Calculated properties

H-decorated V_O near the interface between the (001) face of monoclinic HfO2 and amorphous SiO2, 1.5 Å from interface 1, on the monoclinic HfO2 side
functional: HISS
remark: one site in one model; a metastable level in HSE06; the same calculation in HSE06 missed its lab check
E(+1/0) − Ev, m-HfO2: 5.41 eV